ordered Mg0.75Hg0.25O (Cmmm), -0.75% biaxial strain in the (100) plane
functional: PBE
energy relative to the unstrained cell: 1.038 meV/atom
mean in-plane stress, positive in tension: -1.885 GPa

ScGaAl2N4 (P-42m), +1.6% biaxial strain in the (001) plane, other dimensions held
functional: PBEsol
remark: without LO-TO splitting
highest zone-center phonon: 676 cm-1

Ga5AlAs6 (P3m1), +0.8% uniaxial strain along [1-100]
functional: PBE
lattice constant a: 4.098 Å
lattice constant c: 19.92 Å
density: 4.755 g/cm³
mean distance to the nearest neighbour: 2.493 Å
shortest distance from Al to its first shell of neighbours: 2.483 Å
longest distance from Al to its first shell of neighbours: 2.497 Å

RhPt2 (P-3m1)
functional: CHGNet 0.3.0 (machine-learned potential)
remark: without LO-TO splitting
highest zone-center phonon: 153 cm-1

MgCoF4 (Cmmm)
functional: PET-OMat-S (machine-learned potential)
remark: without LO-TO splitting
highest zone-center phonon: 487 cm-1

BiGaO3 (R3c)
functional: PET-OMat-S (machine-learned potential)
volume: 12.6 Å³/atom

TaAsCl, free-standing 2D crystal
functional: AM05
density of states within about 0.2 eV of the Fermi level: 0.486 states/eV per atom

RbTlO (P4/nmm)
functional: revPBE+D3(BJ)
remark: doubtful: it relaxed to a cell whose proportions differ from the given one's by over 8%
lowest optical phonon at the zone centre (negative if imaginary): 20.23 cm⁻¹

Fe2Co3PtNi6 (Pm), +2% biaxial strain in the (010) plane
functional: WC
density of states within about 0.4 eV of the Fermi level: 1.040 states/eV per atom
spin polarisation near the Fermi level: -57.39 %
largest spin moment on one atom: 2.788 μB

CoNiAl2 (P4/mmm), at 12 GPa
functional: LDA
volume: 10.6 Å³/atom

CaMgCuS3 (P-6), +3% uniaxial strain along [0001]
functional: PBE
calculated band gap: 0.00 eV

BaSc2TiO6 (Imm2)
functional: PBEsol
transverse speed of sound in a polycrystal: 3.542 km/s
elastic Debye temperature: 506.9 K